Sc2WC2 (C2/c)
functional: N12
formation energy: -0.46 eV/atom

Li2SOH2 (Pmn21)
functional: DFT-HSE06
average distance from S to the nearest atom: 1.343 angstrom

La2ZnO2 (I4/mmm)
functional: DFT-HSE06
bulk modulus B_0: 58 GPa

AlInMgSc (Pmmm, #47)
functional: r2SCAN+D3(BJ)-ATM
DOS near E_F (about ±0.2 eV): 0.302 states/eV per atom
avg. Fermi velocity v_F: 7.637 10⁵ m/s
unscreened plasma energy averaged over polarisation directions: 5.051 eV
bulk resistivity × MFP, directional mean: 16.21 10⁻¹⁶ Ω m²

SiGe4C (P3m1), at 1.5 GPa
functional: vdW-DF3-opt2
DOS near E_F (about ±0.2 eV): 0.089 states/eV per atom

B11 AuTi, +2.4% uniaxial strain along [001]
functional: DFT-r2SCAN
remark: without LO-TO splitting
top zone-centre optical mode: 284 cm⁻¹

W2C (I4/mcm)
functional: HSE12s
DOS near E_F (about ±0.2 eV): 0.363 states/eV per atom

Ca3F3P (P2_1/m, #11)
functional: DFT-PBEsol
conduction-band effective mass: 0.55 m₀

As2LaRu (R-3m, #166)
functional: DFT-PBEsol
ρ: 8.265 g/cm^3
average nearest-neighbor distance ⟨d_NN⟩: 2.666 angstrom
lattice parameter along the a axis: 4.208 angstrom
c: 15.32 angstrom
mean bond length between the Ru site and its 6 nearest neighbours: 2.552 angstrom

AuMg3Si2Y3 (P-62m, #189)
functional: DFT-r2SCAN
ρ: 5.048 g/cm^3
average nearest-neighbor distance ⟨d_NN⟩: 2.867 angstrom
lattice parameter along the a axis: 7.234 angstrom
c: 4.303 angstrom
mean bond length between the Au site and its 9 nearest neighbours: 2.867 angstrom

O8SrTiV2 (P-3m1, #164)
functional: DFT-PBEsol
C33: 111.4 GPa
C44: 25.94 GPa
ν_H: 0.327
longitudinal wave velocity of the polycrystalline aggregate: 5.923 km s⁻¹
shear sound speed (polycrystalline): 3.006 km s⁻¹
Debye temperature Θ_D from the average sound velocity: 412.1 K

Ba2In2O5 (Ima2, #46), +2.4% uniaxial strain along [100], other dimensions held
functional: DFT-r2SCAN
strain energy per atom: 4.557 meV per atom
σ (uniaxial, tension positive): 3.483 GPa

CaPbWO6 (P312)
functional: DFT-PBEsol
atomic volume: 13.9 Å^3/atom

CrIrTa2 (P4/mmm, #123), -2.4% biaxial strain in the (001) plane
functional: r2SCAN-L
DOS near E_F (about ±0.2 eV): 0.647 states/eV per atom
avg. Fermi velocity v_F: 3.524 10⁵ m/s
strain energy per atom: 12.22 meV per atom
mean biaxial stress (tension positive): -5.270 GPa

Ga4O7Sr (C2/c, #15), +1.5% uniaxial strain along [010]
functional: DFT-r2SCAN
remark: without LO-TO splitting
top zone-centre optical mode: 820 cm⁻¹

CoInSi (P21/m)
functional: DFT-HSE06
DOS near E_F (about ±0.2 eV): 0.397 states/eV per atom

AsIn7Sb6 (R3m, #160)
functional: DFT-r2SCAN
atomic volume: 34.3 Å^3/atom

BaGaIrSr (R3m, #160)
functional: DFT-HSE06
formation energy: -0.45 eV/atom

Hg3SSe2 (P3m1), at 8 GPa
functional: PET-OMat-S (machine-learned potential)
atomic volume: 25.9 Å^3/atom

Hf2TiN (Immm)
functional: RPA@r2SCAN
remark: doubtful: it includes the strain energy of another functional's geometry
formation energy: -0.92 eV/atom

Ag2HPS4 (P1)
functional: DFT-PBEsol
directional harmonic mean hole mass ⟨1/m_h*⟩⁻¹: 1.190 m₀
polycrystalline shear modulus in the Voigt-Reuss-Hill approximation: 10.48 GPa
E_VRH: 28.28 GPa
ν_H: 0.349
longitudinal wave velocity of the polycrystalline aggregate: 3.303 km s⁻¹

Sn3Pb3C4Ge2 (Cm)
functional: PET-MAD-S 1.6 (machine-learned potential)
polycrystalline shear modulus in the Voigt-Reuss-Hill approximation: 42.02 GPa
E_VRH: 106.9 GPa
highest Γ-point phonon frequency of the simulation cell: 571.8 cm⁻¹
excess enthalpy over a mechanical mixture of Imm2 Pb3C2Ge and Imm2 Sn3C2Ge: 1.198 meV per atom
ν_H: 0.272
longitudinal wave velocity of the polycrystalline aggregate: 4.166 km s⁻¹

AlBi2O6Sc (R3, #146)
functional: DFT-PBEsol
formation energy: -2.33 eV/atom

ordered YFe2Si1.5Ge0.5 (Amm2, #38), +1.2% biaxial strain in the (001) plane
functional: DFT-r2SCAN
maximum distance from Si to its first-shell neighbors: 2.257 angstrom
out-of-plane strain ε_⊥ for the (001) orientation: -0.972 %

Al4Si4AsP3 (Cm)
functional: rev-vdW-DF2
remark: doubtful: it includes the strain energy of another functional's geometry
excess enthalpy over a mechanical mixture of P3m1 AlSiP and P3m1 AlSiAs: 1.214 meV per atom

ordered Ga0.5Al0.5As0.5Sb0.5 (Pmc2_1, #26)
functional: DFT-HSE06
formation energy: -0.37 eV/atom

YNiP2 (I-4m2)
functional: SevenNet-0 (machine-learned potential)
remark: without LO-TO splitting
top zone-centre optical mode: 393 cm⁻¹

O4S3Y4 (Amm2, #38)
functional: DFT-r2SCAN
lowest zone-center optical phonon frequency (negative if imaginary): 91.48 cm⁻¹
direction-averaged optical dielectric constant: 5.503
directionally averaged long-wavelength refractive index: 2.346

BaSr2Y (P4/mmm, #123)
functional: MACE-MPA-0 (machine-learned potential)
bulk modulus B_0: 17 GPa

La2NScSn (P4/mmm, #123)
functional: vdW-DF
formation energy: -1.07 eV/atom

MgZnSe2 (R3m), -3.6% biaxial strain in the (0001) plane, other dimensions held
functional: GLLB-SC
calculated band gap: 3.24 eV

Mo5Ta3 (Cmmm, #65)
functional: GAM
atomic volume: 16.5 Å^3/atom